DFT results

formula, space group, case, functional, density of states within about 0.4 eV of the Fermi energy [states/eV per atom]
Sc-In-Al compound Sc₅InAl₂, #140, "lutetium replacing scandium (LuSc) (6-fold site), 1 out of 20", DFT (r2SCAN), 0.925